Formula; Symmetry; Case; Method; Remark; Result
m-HfO2; -; In-La pair (InHf–LaHf), charge -1, spin 1/2, about C1 symmetry, nucleus: La with 7 O at 2.24 to 2.48 Å, part of the defect, 4.42 Å from the atom with the most spin; DFT-HSE06; this charge is never the stable one; "net spin on the atom (in its Voronoi cell) 0.024 electrons; net s spin on the atom (in its PAW sphere) 0.003 electrons; net p spin on the atom (in its PAW sphere) 0.014 electrons; net d spin on the atom (in its PAW sphere) 0.005 electrons; net f spin on the atom (in its PAW sphere) 0.003 electrons"
4H-SiC; -; Be-H pair (Be_Si–H_i), 4H polytype, charge 0, spin 1/2, on the quasi-cubic site of Si, about C1 symmetry, nucleus: Si with 4 C at 1.87 to 1.90 Å, 1.87 Å from the atom with the most spin; DD-PBE0 on HSE06 geometries; -; net spin on the atom (in its Voronoi cell) 0.005 electrons
ordered Hf0.5Zr0.5O2; Pc, #7; Sc-H pair (Sc_Hf–H_i), polar orthorhombic phase, Hf and Zr in alternate (001) planes, charge -1, spin 1/2, about C1 symmetry, nucleus: Zr with 7 O at 2.06 to 2.30 Å, with the most spin; DFT-HSE06; this charge is never the stable one; "net spin on the atom (in its Voronoi cell) 0.355 electrons; net s spin on the atom (in its PAW sphere) 0.033 electrons; net p spin on the atom (in its PAW sphere) 0.003 electrons; net d spin on the atom (in its PAW sphere) 0.273 electrons; net f spin on the atom (in its PAW sphere) 0.001 electrons"
m-ZrO2; -; Ga at the Zr position (GaZr), charge 0, spin 1/2, about C1 symmetry, nucleus: Zr with 7 O at 2.03 to 2.28 Å, 2.28 Å from the atom with the most spin; DD-PBE0 on HSE06 geometries; a lower, rearranged state exists; net spin on the atom (in its Voronoi cell) -0.011 electrons